First-principles data

Within r2SCAN+SOC, conduction-band electrons in K5AuAs2 in P63/mmc, #194 (remark: The undoped crystal's own electrons and holes change the coefficient by 10 μV/K or more up to 10¹⁸ per cm³ at 900 K, and the second set's often at heavier doping and lower temperature too. Those values hang on the gap, and on giving electrons and holes the same relaxation time. r2SCAN usually makes a gap too narrow. HSE06 gives these bands a gap of 1.00 eV) is found to have a highest power factor over relaxation time (300 K) of 2.3 ×10¹⁰ W/(m K² s) and a highest power factor over relaxation time (900 K) of 12 ×10¹⁰ W/(m K² s).

Within DFT-HSE06, C26H22Cl2IrN6 in P-1, #2 is found to have a computed least direct gap of 1.03 eV and a computed band gap with spin-orbit coupling of 1.00 eV.

Within DFT-r2SCAN, the 193Ir Mössbauer spectrum of La4Ir2In5 in P2/m is found to have a quadrupole splitting (Ir) of 6.03 mm/s, a field gradient Vzz (Ir) of 36.3 ×10²¹ V/m² and a field gradient's asymmetry (Ir) of 0.70.

Rb2TcCl6 in I4/mmm, #139 was studied in r2SCAN+SOC, where its magnetic anisotropy constant equals 0.0088 MJ/m³ and its magnetic anisotropy energy equals 0.013 meV per magnetic atom.

Within DFT-r2SCAN, Cr_{Si} in Si3N4 glass (mean over sites) (remark: the same calculation in HSE06 failed its lab check in oxides; a learned potential made the glass) is found to have a transition level above valence band (+1/0) of 0.20 eV and a transition level above valence band (+1/-1) of 0.84 eV.

Within DFT-r2SCAN, InAlO2 in R-3m, #166 is found to have a field gradient Vzz (Al) of 1.26 ×10²¹ V/m².

Within DFT-r2SCAN, TaW in Fd-3m, #227 is found to have a lowest plasmon of 22.76 eV.

Cl_{O} in LaTa3O9 in Pnma, #62 (site 4c at 0.44 0.25 0.52, in the growth that favours it most) was studied in r2SCAN with HSE06 band edges (remark: further charges may be stable), where its formation energy with Fermi level in mid gap equals 0.88 eV.

Within r2SCAN+rVV10 with HSE06 band edges, cubic GaP (100) on an orthorhombic BiInO3 (100) substrate is found to have a conduction offset (film less substrate) of -0.06 eV.

Within r2SCAN+rVV10, Se-Sb glass (26 at.% Sb, balance Se) is found to have a mean Born charge (Sb) of 2.78 e and a mean Born charge (Se) of -0.98 e.

SrInIrO6 in P-31c, #163 was studied in DFT-HSE06, where its sizes of the largest moments within atomic spheres (Ir) equals 0.76 μB.

Ca2Rh3IrSb4 in P-4m2, #115 was studied in DFT-r2SCAN, where its elastic constant (C66) equals 12.4 GPa.

Within DFT-r2SCAN, ScIr4Ge2 in P42/mnm, #136 is found to have a quadrupole coupling size (Ir) of 271 MHz and a highest NQR line (Ir) of 140 MHz.

Al on Zn's site in ZnGa2O4 in Imma (in the growth that favours it most) was studied in r2SCAN with HSE06 band edges (remark: further charges may be stable), where its formation energy with Fermi level at valence band top (charge 0) equals 0.49 eV.

Within r2SCAN+U+rVV10, NH4CoCl3 in P1, #1 is found to have a volume of 14 Å³ per atom.

Within r2SCAN+rVV10 with HSE06 band edges, F-43m InP(110) on Pnma PbCl2(100) (remark: this method missed its lab check) is found to have a conduction offset (film less substrate) of -0.59 eV.

Within DFT-r2SCAN, Rh2PtGe4 in C2/m, #12 is found to have a field gradient Vzz (Pt) of 18.8 ×10²¹ V/m² and a field gradient's asymmetry (Pt) of 0.63.

The 193Ir Mössbauer spectrum of Sc3IrB7 in Cmcm, #63 was studied in DFT-r2SCAN, where its quadrupole splitting (Ir) equals 0.46 mm/s, its field gradient Vzz (Ir) equals 2.80 ×10²¹ V/m² and its field gradient's asymmetry (Ir) equals 0.64.

Within r2SCAN with HSE06 band edges, C_{O} in brookite (TiO2) (site 8c at 0.18 0.51 0.35, in the growth that favours it most) (remark: further charges may be stable) is found to have a formation energy with Fermi level at valence band top (charge +2) of -1.77 eV.

Within r2SCAN+rVV10, the 197Au Mössbauer spectrum of RbCu2AuS2 in C2/m, #12 is found to have a quadrupole splitting (Au) of -4.70 mm/s, a field gradient Vzz (Au) of -44.2 ×10²¹ V/m² and a field gradient's asymmetry (Au) of 0.07.

Within DFT-r2SCAN, Ta5Tc4Os in P4/mmm, #123 is found to have a field gradient Vzz (Os) of -15.6 ×10²¹ V/m², a field gradient's asymmetry (Os) of 0.00, a quadrupole coupling size (Os) of 324 MHz and a highest NQR line (Os) of 162 MHz.

Y5Nb2O12 in C2/m, #12 was studied in r2SCAN shifted to the HSE06 gap, where its direct absorption at 589 nm equals 4.9 per μm.

Within r2SCAN+rVV10, Sr2CeHgS5 in Cmc21, #36 is found to have a field gradient Vzz (Hg) of 43.1 ×10²¹ V/m², a field gradient's asymmetry (Hg) of 0.49, a quadrupole coupling size (Hg) of 403 MHz and a highest NQR line (Hg) of 209 MHz.

Within DFT-r2SCAN, the 193Ir Mössbauer spectrum of Zr3NiIr2In2Al in Amm2, #38 is found to have a quadrupole splitting (Ir) of 6.48 mm/s, a field gradient Vzz (Ir) of 41.2 ×10²¹ V/m² and a field gradient's asymmetry (Ir) of 0.34.